[HSE06] Mo2Pd10CuAg3 (space group Amm2): computed energy band gap = 0.00 eV